Computed values

According to r2SCAN, Ga<sub>2</sub>GeO<sub>5</sub> [P-1] (temperature: 300) has a lattice contribution to the thermal conductivity at 300 K, maximized over direction (Boltzmann equation, r2SCAN functional) of 11.52 W/(m K), an isotropic average of the lattice thermal conductivity tensor at 300 K without isotopic disorder (phonon Boltzmann equation, r2SCAN meta-GGA) of 9.79 W/(m K), a r2SCAN BTE 4ph share of heat-carrying phonon scattering at T = 300 K of 3.6 %, a MFP below which phonons contribute 50% of κ<sub>lat</sub> at 300 K (r²SCAN, BTE) of 95.0 nm, a lattice thermal conductivity along the a axis at 300 K from the Boltzmann transport equation with r2SCAN of 10.38 W/(m K) and a lattice thermal conductivity along the b axis at 300 K (BTE, r2SCAN) of 8.56 W/(m K).
According to r2SCAN+rVV10, PtAsP [P2<sub>1</sub>3] has a lattice contribution to the thermal conductivity at 300 K, maximized over direction (Boltzmann equation, r2SCAN functional) of 49.42 W/(m K).
At the r2SCAN+rVV10 level, HfGeTe<sub>4</sub> [Cmc2<sub>1</sub>] shows a lattice contribution to the thermal conductivity at 300 K, maximized over direction (Boltzmann equation, r2SCAN functional) of 6.37 W/(m K).
At the r2SCAN level, zinc-blende GaAs [F-43m] shows a lattice contribution to the thermal conductivity at 300 K, maximized over direction (Boltzmann equation, r2SCAN functional) of 44.24 W/(m K) and a lattice thermal conductivity enhancement on isotopic purification at 300 K (r2SCAN) of 2.34 %.